Q: What does PET-OMAD-S (machine-learned potential) give for Ta3Mo3ZnGe [R3]?
A: The volume is 15.7 Å³/atom.

Q: What does PET-OMAD-S+D3(BJ) (machine-learned potential) give for W₂Mo₂S₇Te [P3m1] (+0.75% biaxial strain in the (0001) plane)?
A: The volume is 17.3 Å³/atom.

Q: What does PET-OMat-S (machine-learned potential) give for RuRhCo₂ [C2/m]?
A: The volume is 12.5 Å³/atom.

Task: estimate the RPBE result for FeSi-type CoSi.
Answer: volume 11.1 Å³/atom